First-principles data

At the SCAN+rVV10 level, CoPd4Zn (space group P4/mmm) (remark: doubtful: it includes the strain energy of another functional's geometry) shows an E_form of -0.23 eV per atom. At the PBEsol+SOC level, NiAlCl6 (space group C2/m) shows a computed E_gap of 0.00 eV.